Calculated properties

[r2SCAN meta-GGA] alpha-Na2UO4: highest lattice vibrational frequency = 795 cm^-1, highest zone-center longitudinal optical phonon frequency = 795 cm^-1, average phonon frequency = 295 cm^-1, equivalent Debye temperature for the first phonon frequency moment = 565 K, maximum phonon gap = 41 cm^-1, E_ZPE = 54.8 meV atom⁻¹
[r2SCAN+rVV10] PbInBr3 [P2_1/m, no. 11]: per-axis rms displacement of Pb atoms from equilibrium at 0 K = 0.044 Å, per-axis rms displacement of In atoms from equilibrium at 0 K = 0.060 Å, per-axis rms displacement of Br atoms from equilibrium at 0 K = 0.059 Å
[r2SCAN meta-GGA] Y6TeO12 [R-3], at 300 K: median mean free path of heat carriers = 49 nm, thermal-conductivity-weighted median phonon group velocity = 3.5 km s⁻¹, median relaxation time τ of the heat carriers = 12 ps
[r2SCAN+rVV10] ordered Zr0.5Ti0.5S2 [C2/m, no. 12] (remark: without LO-TO splitting): highest-frequency Γ mode without LO–TO splitting = 350 cm^-1
[r2SCAN+rVV10 and r2SCAN] Ba2BiInSe5 [Cmc2_1, no. 36] (remark: signs depend on the cell's orientation): piezoelectric strain tensor component d15 = 8.8 pC/N, piezoelectric strain tensor component d24 = 7.6 pC/N, piezoelectric strain tensor component d31 = 0.9 pC/N, piezoelectric strain tensor component d32 = 9.3 pC/N, piezoelectric strain tensor component d33 = -6.4 pC/N
[r2SCAN+U+rVV10] MnPdO4 [C2/m, no. 12] (remark: without LO-TO splitting): highest-frequency Γ mode without LO–TO splitting = 604 cm^-1
[r2SCAN + spin-orbit coupling] RbAgF3 [I4/mcm, no. 140], electron carriers (remark: The undoped crystal's own electrons and holes change the coefficient by 10 μV/K or more up to 10²¹ per cm³ at 300 K, up to 10²¹ at 600 K and up to 10²¹ at 900 K, and the second set's often at heavier doping and lower temperature too. Those values hang on the overlap, and on giving electrons and holes the same relaxation time. r2SCAN can close a real gap. HSE06 gives these bands no gap): S (600 K, doping 1e+18 cm⁻³) = -8 μV/K, S (600 K, doping 1e+19 cm⁻³) = -8 μV/K, S (600 K, doping 1e+20 cm⁻³) = -9 μV/K, S (600 K, doping 1e+21 cm⁻³) = -7 μV/K
[r2SCAN meta-GGA] MgIn2F8 [C2/m, no. 12]: averaged Mg self-IFC = 193 N/m, averaged In self-IFC = 313 N/m, averaged F self-IFC = 127 N/m